1. (101)-oriented alpha-cristobalite SiO₂ with 4.9 Q3 Si-OH surface sites per nm², band of the free O-H stretch of hydrogen-bonded OH2 bonded to La (one mode per cell) at the reacting site after the step La-O-H* + Hf(NMe2)4 → La-O-Hf(NMe2)3* + HNMe2 (earlier: LaCp3 binds at O-H and loses Cp as CpH, then H2O replaces the grafted group's Cp with OH, releasing CpH (twice)), cell area 1.6 nm²: r2SCAN+rVV10 (remark: other bonds also changed, which the equation doesn't show; the product may have lower forms) average length of the stretching bonds 0.960 Å, longitudinal Cartesian force constant between the bonded atoms 50.1 eV/Å²
2. Ru(0001), with a quarter layer of O in hcp hollows (2×2), band of the antisymmetric C-H stretch of CH3 bonded to three Ru (one mode per cell) at the reacting site after the step AlMe3 → AlMe2* + Me*, 1.0 nm² cell: r2SCAN+rVV10 (remark: the product may have lower forms) average length of the stretching bonds 1.096 Å, longitudinal Cartesian force constant between the bonded atoms 29.4 eV/Å²
3. fluorinated monoclinic ZrO2(-111), with 18.0 F per nm², band of the antisymmetric Zr-F stretch of F bonded to three Zr (mixed with the Zr-F stretch of F bonded to two Zr; one mode per cell), cell area 1.3 nm²: r2SCAN+rVV10 average length of the stretching bonds 2.080 Å, longitudinal Cartesian force constant between the bonded atoms 9.1 eV/Å², relative weight of the specified vibration in the band 49 %
4. β-Si3N4(0001) with 6.0 NH2 and 6.0 NH per nm², band of the symmetric Si-N stretch of NH bonded to two Si (mixed with the skeletal bend at Si bonded to C, N and two O; antisymmetric Si-O stretch of O bonded to C and Si; the higher in wavenumber of 2 such; one mode per cell) at the reacting site after the step N-H* + Si(nPr)(OMe)3 → N-Si(nPr)(OMe)2* + MeOH, 1.5 nm² cell: DFT (PBEsol) (remark: the product may have lower forms) average length of the stretching bonds 1.733 Å